First-principles data

compound  symmetry  case  theory  remark  result
amorphous Ga-Zn oxide (Ga:Zn = 1:5)  -  Zn atom (bonded to 4 O; 3.48 Å from the defect) at an O vacancy holding two H (charge 0; as two H on metals; the missing O was bonded to 1 Ga and 3 Zn; nearest metals Ga at 1.6 Å, Zn at 2.1 Å, Zn at 2.2 Å, Zn at 3.0 Å and Zn at 3.5 Å)  r²SCAN  not checked against measurements; a learned potential made the glass; includes a lasting rearrangement of the glass; with the core hole its sign may differ  initial-state Zn 1s binding-energy shift (relative to its element's mean in the defect-free film) -0.37 eV; initial-state Zn 1s binding-energy shift (relative to the same atom without the defect) -0.13 eV
SiH4* → SiH3* + H* on Si-terminated tetragonal WSi2(112) with 14.5 preadsorbed Si atoms/nm²  -  slab area 1.24 × 10⁻¹⁴ cm² per cell  RPBE//rev-vdW-DF2  not checked against measurements; the surface itself rearranges; the layer rearranges into a lower form than its reference; an adsorbed state may be short-lived; the search may have missed a lower arrangement of the layer  reaction energy (each species adsorbed separately) -1.24 eV
a-Y2O3  -  one Ar atom, bottleneck of one cell, d(center–nearest atom) = 1.89 Å in the unperturbed host, guest–host d_min = 2.43 Å for Ar···O  r²SCAN+rVV10  not checked against measurements; a learned potential made the glass; bonds of the glass change; the gas only turns or shifts at the saddle; the barrier is only a lower bound for its path; a lower path may be missing  barrier to permeation (highest point of the easiest path through the glass, relative to the free gas) 4.00 eV; barrier to diffusion (highest point of the easiest path through the glass, relative to the lowest site) 2.91 eV; zero-point correction to the barrier to permeation 0.03 eV
dissociation of Rh(CH2CHCH2)(CO)2* into Rh(CO)2* and CH2CHCH2* on the Al/Rh-terminated RhAl(110) surface precovered with 15.8 Rh atoms per nm²  -  slab area 1.01 × 10⁻¹⁴ cm² per cell  r²SCAN+rVV10//rev-vdW-DF2  the same calculation in rev-vdW-DF2 missed its lab check on clean surfaces' barriers; it may split as it lands; the saddle is mainly another motion than the bond's breaking  activation barrier from the adsorbed reactant 1.37 eV
hydrogenated amorphous silicon carbide (a-SiC:H, 42 at.% H, Si40C44H60 cell)  -  reaction Si-C + CH3OH → Si-OCH3 + H-C of one molecule with one Si-C bond, at one 1.88 Å bond picked for a low transition state, with the attacked Si bonded to 4 C, and the leaving C to 4 Si at angles of 85°, 119° and 137° to the bond, with the molecule beside it, before it reacts  r²SCAN+rVV10  the glass is a bond-switching model  Bader charge of the attacked Si 2.74 e; Bader charge of the leaving C -2.78 e; Bader charge of the molecule's O -1.19 e; Bader charge of the transferred H 0.61 e
reaction Rh(acac)(cod)* → Rh(cyclo[CCH2CH2CHCHCH2CH2CH])(acac)* + H* on Rh(211) precovered with 7.9 NH per nm²  -  1.78 nm² cell, acac: acetylacetonate, cod: 1,5-cyclooctadiene  optB88-vdW//rev-vdW-DF2  the same calculation in rev-vdW-DF2 missed its lab check on clean surfaces' barriers; the surface itself rearranges; the layer rearranges into a higher form than its reference, and a lower one may exist; any barrier to entering the layer is left out  energy of the transition state relative to the gas-phase reactant -0.23 eV
amorphous SiO2 covered with Si-CH3 at 4.1 per 100 Å²  -  recoil ejection of Si(CH3)2 from the surface, single trajectory, 15.83 eV kick to the whole Si(CH3)2 group along the outward normal (2 Si-O surface bonds, Si 2.64 Å below the topmost atom), 1.45 nm² cell at 0 K, fragment taken as the kicked atoms with the ligands they carried, less any lost on the way  r²SCAN molecular dynamics  a learned potential made the glass  force pulling the departing fragment back (at 7.45 fs) 5.59 eV/Å; force pulling the departing fragment back (at 15.94 fs) 5.94 eV/Å; force pulling the departing fragment back (at 24.02 fs) 5.07 eV/Å; force pulling the departing fragment back (at 35.1 fs) 1.73 eV/Å; force pulling the departing fragment back (at 46.32 fs) 1.77 eV/Å; force pulling the departing fragment back (at 57.96 fs) 3.34 eV/Å
reaction CoCp2* → Co(cyclo[CCHCHCHCH])(Cp)* + H* on Co/Si-terminated CoSi(100) precovered with 3.8 I per nm²  -  slab area 1.56 × 10⁻¹⁴ cm² per cell  rev-vdW-DF2  this method missed its lab check on clean surfaces' barriers; the search may have missed a lower arrangement of the layer  activation barrier from the adsorbed reactant 0.32 eV; energy of the transition state less that on the clean surface, both relative to the gas -0.70 eV
B_Si near the Si4O5N2/Si(001) interface  -  1.1 Å deep in Si, measured from interface 1  HISS  one site in one model; shallow levels aren't counted  stable charge with the Fermi level at the VBM of Si 1 e; stable charge with the Fermi level at the CBM of Si -1 e
Ruddlesden-Popper Ca5Ti4O13  -  stress-free, space group Cmc21, the ideal Ruddlesden-Popper cell's axes a ≤ b  DFT-LDA  not checked against measurements  mean polar displacement of Ti along a 0.020 Å; mean polar displacement of Ti along b 0.020 Å; mean polar displacement of Ti along c 0.000 Å
gaseous W(CO)2(PH3)  -  name: dicarbonyl(phosphine)tungsten  binary-encounter-Bethe (BEB) theory on G0W0 levels//ωB97X-D3(BJ)  not checked against measurements  electron-impact ionization rate coefficient (Maxwellian electrons, kT = 2 eV) 2e-15 m³/s; electron-impact ionization rate coefficient (Maxwellian electrons, kT = 3 eV) 9.7e-15 m³/s; electron-impact ionization rate coefficient (Maxwellian electrons, kT = 5 eV) 4.3e-14 m³/s; electron-impact ionization rate coefficient (Maxwellian electrons, kT = 10 eV) 1.7e-13 m³/s
monoclinic HfO2  P21/c  N on O's site next to Sn on Hf's site, charge 0, spin 1/2, on the O site with 3 Hf at a mean 2.08 Å, about C1 symmetry, nucleus: O with 3 Hf at 2.04 to 2.15 Å, 2.75 Å from the atom with the most spin  HSE  this charge is never the stable one  isotropic ¹⁷O hyperfine coupling a -13.3 MHz; axial ¹⁷O hyperfine coupling b (A∥ = a + 2b) -6.11 MHz; quadrupole coupling eQVzz/h of ¹⁷O 0.99 MHz; field-gradient asymmetry η 0.64; net spin on the atom (in its Voronoi cell) 0.036 electrons; net s spin on the atom (in its PAW sphere) 0.002 electrons
vacancy of B beside O on N's site in free-standing monolayer h-BN  -  -  r²SCAN+rVV10  not checked against measurements  formation energy when neutral (from O2 gas, α-B and N2 gas) 5.31 eV
formation of SiH2(CH3)(N(CH3)2) and SiH3CH3 by gas-phase ligand metathesis of SiH(CH3)2(N(CH3)2) with SiH4  -  -  CCSD(T)//ωB97X-D3(BJ)  not checked against measurements  reaction enthalpy at 298 K 7.2 kJ/mol
zinc-blende GaP  F-43m  interstitial P, net spin 0 μB at charge +1 and 1 μB at charge 0, in a metastable form at charge 0  HISS  this method missed its lab check  transition level above valence band (+1/0) 1.90 eV; transition level below conduction band (+1/0) 0.65 eV
bare W(110)  -  adsorbed product of the step AlMe2* → AlMe* + Me* (earlier: AlMe3 monomer dissociates at its bond to Me), coverage 0.88 per nm²  r²SCAN on r²SCAN+rVV10 geometries  the product may have lower forms  work function with the adsorbate 4.26 eV